bare GaP (001) slab with a mixed-dimer 2×4 reconstruction, reaction In(CH3)3(g) → In(CH3)2* + CH3* (dissociative adsorption; In(CH3)2 goes to the P atom and CH3 to the Ga atom) at the two atoms of one dimer (bare Ga and bare P), 2.36 nm² cell; RPBE//r²SCAN+rVV10 (remark: not checked against measurements); product energy referenced to the separated reactants -0.87 eV
the reaction cyclo[CCH(O)CHCHCHCH]* + O* → cyclo[CCH(O)CCHCHCH]* + OH* on Mo(111); optB88-vdW//rev-vdW-DF2 (remark: not checked against measurements); Δ_rE for separately adsorbed species 0.46 eV
amorphous SiO2 with 4.1 OH per nm², reaction O-H* + O-Hf(NEt2)3* → (O)2Hf(NEt2)2* + HNEt2 (later ligand exchange; following O-H* + Hf(NEt2)4 → O-Hf(NEt2)3* + HNEt2; the grafted Hf is bonded to one O of the surface), 1.45 nm² cell; r²SCAN+rVV10 (remark: not checked against measurements; one patch of a glass that a learned potential made); energy of reaction to the separated products, best of the sites examined -0.20 eV
the reaction Ti(N(CH3)2)2(CH3)Cl* → Ti(N(CH3)2)2Cl* + CH3* on Al-terminated Al3Ti(110); rev-vdW-DF2 (remark: this method puts whole depositions too far uphill); Δ_rE for separately adsorbed species -0.07 eV